When a (111)-oriented surface of Fe8NiRh3 (P4/mmm) is calculated with r²SCAN, the work function φ is 4.06 eV.